Calculated properties

Q: What does r2SCAN+rVV10 give for Cs3HF2 (P-3m1)?
A: The electrons per atom (filled shells, Cs 5p) is 5.9, the band centre from the valence band top (filled shells, Cs 5p) is -7.91 eV, the electrons per atom (filled shells, H 1s) is 1.6, the band centre from the valence band top (filled shells, H 1s) is -0.09 eV, the electrons per atom (filled shells, F 2p) is 5.8 and the band centre from the valence band top (filled shells, F 2p) is -3.06 eV.